Simulation summary

AlGaMg3O6 [R3m, #160], N incorporated on the O sublattice (site 4 of 6), site fraction 1/24
functional: revPBE+D3(BJ)
total spin moment m_s of the cell: 1 Bohr magnetons
largest local magnetic moment (spin contribution): 0.847 Bohr magnetons

CaCH2O3Cl [C2/m], neutral Cl vacancy, 32-atom cell
functional: GGA-PBE
remark: doubtful
total spin moment m_s of the cell: 0.000 Bohr magnetons
largest local magnetic moment (spin contribution): 0.000 Bohr magnetons

M'-YTaO4 [P2/c], neutral Y-on-Ta antisite, 24-atom cell
functional: GGA-PBEsol
total spin moment m_s of the cell: 2 Bohr magnetons
largest local magnetic moment (spin contribution): 0.459 Bohr magnetons

KBe2BO3F2 [R32], Si substituting for B, 1 in 4
functional: r²SCAN
total spin moment m_s of the cell: 1 Bohr magnetons
largest local magnetic moment (spin contribution): 0.268 Bohr magnetons

β-cristobalite O2Si [I-42d, #122], Al incorporated on the Si sublattice, 1-in-8 doping, with +1% equibiaxial strain parallel to (001)
functional: rSCAN
total spin moment m_s of the cell: 1 Bohr magnetons
largest local magnetic moment (spin contribution): 0.107 Bohr magnetons

AsCa2Mg4N3 [P1, #1], La incorporated on the Ca sublattice (5-fold site), site fraction 1/6
functional: GGA-PBE
total spin moment m_s of the cell: 0.926 Bohr magnetons
largest local magnetic moment (spin contribution): 0.049 Bohr magnetons

WO3 [Pm-3m], neutral H interstitial, 32-atom cell
functional: GGA-PBEsol
total spin moment m_s of the cell: 0.973 Bohr magnetons
largest local magnetic moment (spin contribution): 0.772 Bohr magnetons

Hf2S6Ti [C2/m, #12], neutral vacancy on the Hf sublattice, 27-site supercell
functional: GGA-PBEsol
remark: doubtful: the moment doesn't fit the electron count, so bands are partly filled on this k-mesh
total spin moment m_s of the cell: 0.683 Bohr magnetons
largest local magnetic moment (spin contribution): 0.280 Bohr magnetons